DFT results

compound; space group; case; method; calculated band gap [eV]
Ba2NbPbO6; P4/mmm; at 2.5 GPa; LDA; 0.00